Simulation summary

The etch step (*Si)2(*SiH)SiH + HF(g) → (*Si)2SiHF + *SiH2 (HF breaking the Si-Si dimer bond) on H-terminated Si(100)-(2×1), one H per dimer atom (surface unit cell of 1.18 nm²) was studied in ωB97M-V//r2SCAN+rVV10 (remark: not checked against measurements), where its adsorption energy E_ads prior to reaction, with negative values for exothermic adsorption equals -0.21 eV and its E(product) − E(separated reactants) equals -1.29 eV.

Within ωB97M-V//r2SCAN+rVV10, the reaction O-H* + SiH4 → O-SiH3* + H2 (first ligand exchange) on amorphous SiO2 with an areal OH density of 4.1 groups/nm² (surface cell area 1.45 nm²) (remark: not checked against measurements; one patch of a glass that a learned potential made) is found to have an E_ads of the unreacted molecule (negative = bound) of -0.37 eV, a net reaction energy including product desorption, from separated reactants to separated products of -0.84 eV, an overall reaction energy at the best site found, separated reactants to separated products of -0.97 eV, a reaction energy ΔE, separated reactants → adsorbed products (before desorption) of -0.88 eV and an energy of desorption of the gaseous product of 0.04 eV.